Crystal; Space group; Case; Theory; Remark; Formation energy [eV per atom]
Mn3FePdNi3; No. 99; -; r2SCAN meta-GGA; -; -0.25
Cd3SnSe3Te; No. 38; -; HSE06 hybrid DFT; doubtful: it includes the strain energy of another functional's geometry; -0.48
Mn6CoNi3; No. 99; -; SevenNet-l3i5 (machine-learned potential); -; -0.03
La2Cu4P3; No. 119; -; HSE06 hybrid DFT; -; -0.79
InGa6Sb7; No. 160; -; MACE-MPA-0 (machine-learned potential); -; -0.15
Cr2Ru3Ga; No. 123; -; SevenNet-0 (machine-learned potential); -; -0.13
Ta5Nb; P-3m1; -; RPA@r2SCAN; -; 0.01
Pb2MgSnS4; No. 25; -; r2SCAN meta-GGA; -; -0.79
Ba3CaRu2S9; No. 164; -; HSE06 hybrid DFT; doubtful: it includes the strain energy of another functional's geometry; -1.06
SrCaB4C4; P4/mcc; -; r2SCAN meta-GGA; -; -0.44
Hf2AlN; No. 160; -; RPA@PBEsol; doubtful: it includes the strain energy of another functional's geometry; -1.03
Sc2ZrIn; No. 123; -; r2SCAN meta-GGA; -; -0.31
Re5Si; No. 65; -; r2SCAN meta-GGA; -; 0.14
Pd2Ni3B2; No. 12; -; PET-OMat-S (machine-learned potential); -; -0.22
TiSnPtS6; P3m1; -; rev-vdW-DF2; -; -0.80
CaScAgTe3; No. 63; -; DFT (PBEsol); -; -1.04
RhNi; No. 141; -; r2SCAN+rVV10; doubtful: it includes the strain energy of another functional's geometry; 0.05
Sr2CuN2O8; C2/m; -; AM05; doubtful: it includes the strain energy of another functional's geometry; -1.24
TiMnAs; No. 189; -; PET-OMat-S (machine-learned potential); -; -0.68
Cs2RbCd12As9; No. 65; -; PET-MAD-S 1.6 (machine-learned potential); -; -0.36
CsTlPdSe2; No. 44; -; SCAN; doubtful: it includes the strain energy of another functional's geometry; -0.72
Mg2ZrTaN4; No. 74; Imma order with 46% unlike pairs; HSE06 hybrid DFT; doubtful: it includes the strain energy of another functional's geometry; -1.30
ZrPtSi3; P2/m; -; vdW-DF-cx; doubtful: it includes the strain energy of another functional's geometry; -0.64
AlB3N3P; No. 38; -; vdW-DF3-opt2; -; -0.47
RbNa5As2; No. 71; -; BEEF-vdW; -; -0.38
Pb4S2SeTe; P3m1; -; DFT (PBEsol); -; -0.33
CdAsP; No. 5; -; HSE06 hybrid DFT; doubtful: it includes the strain energy of another functional's geometry; 0.17
NbSn3SSe7; P3m1; -; rVV10; -; -0.41
Rh2Al3; No. 164; -; HSE06 hybrid DFT; -; -1.01
CsClF6; R-3m; -; SevenNet-0 (machine-learned potential); -; -1.24
W2HfS5Te; No. 8; -; PET-MAD-S 1.6+D3(BJ) (machine-learned potential); -; -1.06
C4N5S3; P-1; -; r2SCAN+D3(BJ); -; 0.30